Computed values

Formula & Symmetry & Functional & Bulk modulus [GPa] \\
\hline
PtBiSe & P2$_{1}$3 & DFT (PBEsol) & 108 \\